DFT results

According to transition-state theory on r²SCAN+rVV10 (no better than guessing on published processes), the initial uptake of tris(cyclopentadienyl)lanthanum with no inhibitor on bare (100)-oriented TiN relative to amorphous Si₃N₄ with surface group densities of 4.3 nm⁻² for NH₂ and 4.3 nm⁻² for NH (10 Pa precursor partial pressure) (remark: this method missed its lab check on sticking probabilities; first steps on ideal surfaces, not a film's selectivity; one patch of a glass that a learned potential made; the limits are for a further step that takes 1 s or no time; the slab has a lower form; this approach missed its lab check on selectivity; uptake on TiN(100) may be too high) has a lower limit of log10 of the uptake rate on TiN(100) over that on Si3N4 (150 °C) of -2.3, a lower limit of log10 of the uptake rate on TiN(100) over that on Si3N4 (250 °C) of -2.4, a lower limit of log10 of the uptake rate on TiN(100) over that on Si3N4 (350 °C) of -2.1, a upper limit of log10 of the uptake rate on TiN(100) over that on Si3N4 (150 °C) of 0.0, a upper limit of log10 of the uptake rate on TiN(100) over that on Si3N4 (250 °C) of 0.4 and a upper limit of log10 of the uptake rate on TiN(100) over that on Si3N4 (350 °C) of 1.1.